Calculated properties

Task: estimate the RPBE on r2SCAN+rVV10 geometries result for a ferroelectric Pca2_1 HfO2(111) film sandwiched between Co(0001) electrodes under short-circuit conditions (t = 6 cation layers, hcp Co strained to film, monodomain, abrupt interfaces, P = 0 for cubic fluorite) (remark: not checked against measurements; an electrode reconstructed).
Answer: out-of-plane electric field Ez inside the film (negative if antiparallel to P) 0.7 MV/cm

Task: estimate the PBEsol on r2SCAN+rVV10 geometries result for a ferroelectric Pca2_1 Hf0.5Zr0.5O2(001) film sandwiched between W(110) electrodes under short-circuit conditions (8 cation planes thick, ordered alloy, bcc W strained to fit the film, abrupt single-domain model, polarization counted from cubic fluorite, with 1/2 O removed for each outermost cation at its top interface, polarized away from the top interface) (remark: not checked against measurements).
Answer: out-of-plane electric field Ez inside the film (negative if antiparallel to P) 2.6 MV/cm

Task: estimate the PBEsol on r2SCAN+rVV10 geometries result for a shorted capacitor of polar (Pca21) HfO2 (111) between Ru(0001) electrodes (6 cation planes thick, hcp Ru strained to fit the film, abrupt single-domain model, polarization counted from cubic fluorite, with 1/2 O added for each outermost cation at its top interface, polarized toward the top interface) (remark: not checked against measurements).
Answer: out-of-plane electric field Ez inside the film (negative if antiparallel to P) 3.4 MV/cm

Task: estimate the r2SCAN+rVV10 result for a shorted capacitor of wurtzite ZnO (0001) between C-ended TiC(111) electrodes (8 cation planes thick, rock-salt TiC strained to fit the film, abrupt single-domain model) (remark: not checked against measurements; the electrode is strained by up to 5.7%; an electrode reconstructed; sensitive to the k-mesh; a band edge is near the Fermi level in r2SCAN+rVV10, so carriers may spill into the film).
Answer: out-of-plane electric field Ez inside the film (negative if antiparallel to P) 4.7 MV/cm

Q: What does r2SCAN+rVV10 give for a ferroelectric o-phase (Pca21) Hf0.5Zr0.5O2 (001) layer between two grounded Ti-terminated TiN (111) contacts (8 cation planes thick, ordered alloy, rock-salt TiN strained to fit the film, abrupt single-domain model, polarization counted from cubic fluorite, with La in place of all the outermost cations and 1/2 O removed for each outermost cation at its top interface, polarized toward the top interface) (remark: not checked against measurements; sensitive to spin)?
A: The out-of-plane electric field Ez inside the film (negative if antiparallel to P) is 0.4 MV/cm.

Q: What does TASK on r2SCAN+rVV10 geometries give for a shorted capacitor of polar (Pca21) Hf0.5Zr0.5O2 (111) between Ru(0001) electrodes (6 cation planes thick, ordered alloy, hcp Ru strained to fit the film, abrupt single-domain model, polarization counted from cubic fluorite, with Nb in place of the metal of the electrode's first plane at its top interface, polarized away from the top interface) (remark: not checked against measurements)?
A: The out-of-plane electric field Ez inside the film (negative if antiparallel to P) is 7.9 MV/cm.

Q: What does r2SCAN+rVV10 give for a ferroelectric Pca2_1 Hf0.5Zr0.5O2(001) film sandwiched between Mo(110) electrodes under short-circuit conditions (8 cation planes thick, ordered alloy, bcc Mo strained to fit the film, abrupt single-domain model, polarization counted from cubic fluorite, with Zr in place of all the outermost cations at its top interface, polarized toward the top interface) (remark: not checked against measurements)?
A: The out-of-plane electric field Ez inside the film (negative if antiparallel to P) is 2.9 MV/cm.

Q: What does PBEsol on r2SCAN+rVV10 geometries give for (0001)-oriented wurtzite AlN between shorted (111)-oriented platinum electrodes (8 cation planes thick, fcc Pt strained to fit the film, single domain, with 1/3 F added for each outermost cation at its top interface, polarized toward the top interface) (remark: not checked against measurements; an electrode reconstructed)?
A: The out-of-plane electric field Ez inside the film (negative if antiparallel to P) is -2.9 MV/cm.

Q: What does LDA on r2SCAN+rVV10 geometries give for a tetragonal P4mm PbZr0.5Ti0.5O3(001) ferroelectric capacitor with Ag(001) electrodes under short-circuit boundary conditions (16 cation planes thick, ending in (Zr,Ti)O2 below and PbO above, ordered alloy, fcc Ag strained to fit the film, single domain, polarized away from the top interface) (remark: not checked against measurements; an interface reacted; a band edge may be pinned at the Fermi level)?
A: The out-of-plane electric field Ez inside the film (negative if antiparallel to P) is -3.9 MV/cm.

Q: What does r2SCAN+rVV10 give for a shorted capacitor of wurtzite Al0.67Sc0.33N (0001) between Mo(110) electrodes (8 cation planes thick, ordered alloy with zigzag chains of the rarer cation, at +2% biaxial strain, bcc Mo strained to fit the film, abrupt single-domain model) (remark: not checked against measurements; the electrode is strained by up to 5.7%)?
A: The out-of-plane electric field Ez inside the film (negative if antiparallel to P) is 1.4 MV/cm.

Task: estimate the RPBE on r2SCAN+rVV10 geometries result for a shorted capacitor of wurtzite Al0.86Sc0.14N (0001) between N-ended MoN(0001) electrodes (8 cation planes thick, ordered alloy with zigzag chains of the rarer cation, NiAs-type MoN strained to fit the film, abrupt single-domain model) (remark: not checked against measurements; an electrode reconstructed; sensitive to spin).
Answer: out-of-plane electric field Ez inside the film (negative if antiparallel to P) 3.9 MV/cm

Q: What does TASK on r2SCAN+rVV10 geometries give for monoclinic P21/c Hf0.5Zr0.5O2 (001) sandwiched between O-terminated IrO2(100) electrodes under short-circuit conditions (8 cation planes thick, ordered alloy, clamped to the polar phase's lattice, twofold axis a along the polar phase's long axis, rutile IrO2 strained to fit the film, abrupt single-domain model) (remark: not checked against measurements)?
A: The electric field across the film thickness (magnitude) is 1.4 MV/cm.

Task: estimate the PBEsol in Quantum ESPRESSO on r2SCAN+rVV10 geometries result for a shorted capacitor of tetragonal (P4mm) BaTiO3 (001) between Ru-ended RuAl(001) electrodes (17 cation planes thick, ending in BaO, CsCl-type RuAl strained to fit the film, abrupt single-domain model) (remark: not checked against measurements; the electrode is strained by up to 5.9%; carriers spilled into the film in r2SCAN+rVV10, so barriers and fields reflect a pinned band edge, not the interface).
Answer: out-of-plane electric field Ez inside the film (negative if antiparallel to P) -0.6 MV/cm

Task: estimate the PBEsol on r2SCAN+rVV10 geometries result for a short-circuited capacitor of tetragonal P4mm KNbO3(001) with Ru-terminated RuAl(001) electrodes (16-cation-plane film, NbO2-terminated at the bottom and KO-terminated at the top, RuAl (CsCl type) strained to the film in-plane lattice, sharp interfaces, single domain, polarization down, away from the top electrode) (remark: not checked against measurements; the electrode is strained by up to 5.8%; sensitive to the k-mesh; carriers spilled into the film in r2SCAN+rVV10, so barriers and fields reflect a pinned band edge, not the interface).
Answer: out-of-plane electric field Ez inside the film (negative if antiparallel to P) -1.5 MV/cm

Q: What does LDA on r2SCAN+rVV10 geometries give for a tetragonal P4mm PbZr0.5Ti0.5O3(001) ferroelectric capacitor with Au(001) electrodes under short-circuit boundary conditions (17 cation planes thick, ending in PbO, ordered alloy, fcc Au strained to fit the film, abrupt single-domain model) (remark: not checked against measurements)?
A: The out-of-plane electric field Ez inside the film (negative if antiparallel to P) is -3.3 MV/cm.

Task: estimate the r2SCAN+rVV10 result for a ferroelectric Pca2_1 HfO2(001) film sandwiched between W(110) electrodes under short-circuit conditions (8 cation planes thick, bcc W strained to fit the film, abrupt single-domain model, polarization counted from cubic fluorite, with 1/2 O added for each outermost cation at its top interface, polarized away from the top interface) (remark: not checked against measurements).
Answer: out-of-plane electric field Ez inside the film (negative if antiparallel to P) 1.8 MV/cm

Q: What does TASK on r2SCAN+rVV10 geometries give for a wurtzite-phase Al0.75Y0.25N (0001) layer between two grounded Zr-terminated ZrB2 (0001) contacts (t = 8 cation layers, ordered zigzag chains of minority cations, ZrB2 (AlB2 type) strained to film, monodomain, abrupt interfaces) (remark: not checked against measurements; the electrode is strained by up to 5.6%; carriers spilled into the film in r2SCAN+rVV10, so barriers and fields reflect a pinned band edge, not the interface)?
A: The out-of-plane electric field Ez inside the film (negative if antiparallel to P) is 14.2 MV/cm.

Q: What does TASK on r2SCAN+rVV10 geometries give for (0001)-oriented wurtzite Al0.67Sc0.33N between shorted (111)-oriented platinum electrodes (8 cation planes, ordered alloy, rarer cation in zigzag chains, fcc Pt strained to fit, abrupt single-domain slab, top electrode terminated by an Mo plane in place of its first Pt plane, P pointing toward the top interface) (remark: not checked against measurements; an electrode reconstructed)?
A: The out-of-plane electric field Ez inside the film (negative if antiparallel to P) is -2.4 MV/cm.

Task: estimate the PBEsol on r2SCAN+rVV10 geometries result for a ferroelectric o-phase (Pca21) HfO2 (001) layer between two grounded Ti-terminated TiN (111) contacts (8 cation planes thick, rock-salt TiN strained to fit the film, abrupt single-domain model, polarization counted from cubic fluorite, with 1/2 O removed and 1/2 F added for each outermost cation at its top interface, polarized toward the top interface) (remark: not checked against measurements).
Answer: out-of-plane electric field Ez inside the film (negative if antiparallel to P) -0.2 MV/cm

Q: What does TASK on r2SCAN+rVV10 geometries give for a tetragonal P4mm PbZr0.5Ti0.5O3(001) ferroelectric capacitor with Pd(001) electrodes under short-circuit boundary conditions (16 cation planes thick, ending in (Zr,Ti)O2 below and PbO above, ordered alloy, fcc Pd strained to fit the film, single domain, polarized away from the top interface) (remark: not checked against measurements; an interface reacted)?
A: The out-of-plane electric field Ez inside the film (negative if antiparallel to P) is -4.2 MV/cm.

Task: estimate the RPBE on r2SCAN+rVV10 geometries result for polar o-Hf0.5Zr0.5O2(001) (space group Pca2_1) between NbN(001) electrodes in short circuit (ordered alloy, 8 cation layers thick, NbN (NaCl structure) strained to the film's in-plane lattice, single-domain state, abrupt interfaces, polarization zero at cubic fluorite) (remark: not checked against measurements; the electrode is strained by up to 6.6%; the film became distorted at an interface).
Answer: out-of-plane electric field Ez inside the film (negative if antiparallel to P) -6.1 MV/cm

Task: estimate the PBEsol on r2SCAN+rVV10 geometries result for a tetragonal P4mm PbZr0.5Ti0.5O3(001) ferroelectric capacitor with Ir(001) electrodes under short-circuit boundary conditions (16 cation planes thick, ending in (Zr,Ti)O2 below and PbO above, ordered alloy, fcc Ir strained to fit the film, abrupt single-domain model, polarized toward the top interface) (remark: not checked against measurements).
Answer: out-of-plane electric field Ez inside the film (negative if antiparallel to P) 0.7 MV/cm

Q: What does LDA on r2SCAN+rVV10 geometries give for a shorted capacitor of polar (Pca21) ZrO2 (001) between W(110) electrodes (8 cation planes thick, bcc W strained to fit the film, abrupt single-domain model, polarization counted from cubic fluorite, with 1/2 O added and 1/2 H added for each outermost cation at its top interface, polarized toward the top interface) (remark: not checked against measurements)?
A: The out-of-plane electric field Ez inside the film (negative if antiparallel to P) is -1.0 MV/cm.

Q: What does RPBE on r2SCAN+rVV10 geometries give for a SrO-terminated SrVO3(001) top electrode / P4mm PbTiO3(001) / SrO-terminated SrRuO3(001) bottom electrode stack in short circuit (17 cation planes thick, ending in TiO2, cubic perovskite SrRuO3 and cubic perovskite SrVO3 strained to fit the film, abrupt single-domain model, polarized away from the top interface) (remark: not checked against measurements; carriers spilled into the film in r2SCAN+rVV10, so barriers and fields reflect a pinned band edge, not the interface)?
A: The out-of-plane electric field Ez inside the film (negative if antiparallel to P) is -3.4 MV/cm.